Compound & Space group & System & Method & Remark & Result \\
\hline
SiC & P6₃mc & W on Si's site at the Si core of the basal 90° Shockley partial, 4H polytype, Burgers vector 1/3⟨1-100⟩, line along ⟨11-20⟩, glide plane (0001), core structure: glide set, with the double-period reconstruction, one defect per 12.3 Å of line & r²SCAN & this method missed its lab check in Si & binding energy to the dislocation (positive = attractive) for a mid-gap Fermi level, charge state 0 at the core and +1 in the bulk 1.19 eV; defect–dislocation interaction energy at defect charge q = +2, with attraction counted as positive 0.82 eV; defect–dislocation interaction energy at defect charge q = +1, with attraction counted as positive 1.14 eV; defect–dislocation interaction energy at defect charge q = 0, with attraction counted as positive 1.23 eV \\
GaAs (gallium arsenide) & F4̄3m & Mn on Ga's site at the As core of the perfect 60° dislocation, Burgers vector 1/2⟨110⟩, line along ⟨110⟩, glide plane (111), core structure: glide set, with a 5/7 ring and a single period, one defect per 16.0 Å of line & HSE06 on r2SCAN geometries & the same calculation in r2SCAN missed its lab check in Si & defect–dislocation interaction energy at defect charge q = 0, with attraction counted as positive 0.83 eV \\
Si & Fd-3m & interstitial Hf at the 30° Shockley partial, Burgers vector 1/6⟨112⟩, line along ⟨110⟩, glide plane (111), core structure: glide set, with its core atoms paired along the line, one defect per 15.4 Å of line & HSE06 on r2SCAN geometries & the same calculation in r2SCAN missed its lab check & segregation energy to the dislocation with EF at VBM + 0.16 eV, sign chosen so that positive means attraction 0.73 eV; segregation energy to the dislocation with EF at VBM + 1.11 eV, sign chosen so that positive means attraction 0.83 eV \\